We ran r²SCAN on Sc<sub>3</sub>RuCo<sub>2</sub>Sn<sub>3</sub> in P-62m (remark: doubtful) and found that its largest atomic spin magnetic moment is 1.013 μ_B.

When a film, in (001) orientation, of YAl (approx. thickness 11 Å, In instead of the outermost Al) is calculated with HSE06, the calculated band-gap energy is 0.00 eV.